Computed values

| Formula | Space group | Case | Theory | Remark | Result |
|---|---|---|---|---|---|
| CdAs2O6 | P-31m | - | PET-OMat-S (machine-learned potential) | - | elastic constant C44 36.24 GPa; Poisson's ratio (Hill average) 0.300; longitudinal speed of sound in a polycrystal 6.022 km/s; transverse speed of sound in a polycrystal 3.216 km/s; elastic Debye temperature 472.0 K |
| CHfSiO6 | P1, #1 | +3% biaxial strain parallel to (100) | HSE06@PBE | - | theoretical band gap 6.69 eV |
| ThCr2B6 | Immm, #71 | - | DFT (LDA) | - | theoretical band gap 0.00 eV |
| In4SbP3 | P-43m | - | DFT (LDA) | doubtful: it includes the strain energy of another functional's geometry | formation energy -0.15 eV/atom |